Simulation summary

Mn2TiSe4 (Cm), (010) surface, 5.2 Å film by PBEsol → N(E) within ~0.2 eV of E_F 0.468 states/eV per atom, spin polarization near E_F -24.16 %, largest local spin magnetic moment μ_spin 3.544 μ_B
PdNi2Sn4 (C2/m), (001) surface, 5.1 Å film by HSE06 (remark: doubtful) → N(E) within ~0.2 eV of E_F 0.439 states/eV per atom